Computed values

| Compound | Case | Functional | Remark | ¹⁷O quadrupole coupling constant (C_Q) [MHz] |
|---|---|---|---|---|
| InGaZnO4 quenched into the amorphous state at 3 K ps⁻¹ | O atom (bonded to 1 Ga and 2 Zn; 2.87 Å from the defect) at interstitial H (charge -1; as a hydroxyl; nearest metals Ga at 2.4 Å, Zn at 2.5 Å, Zn at 2.9 Å, Zn at 2.9 Å and Ga at 3.1 Å) | HSE06 on r²SCAN geometries | such values missed their lab check; a learned potential made the glass; metals trap two of the electrons, and in HSE06 such forms are almost never as stable as charge +1 | 5.36 |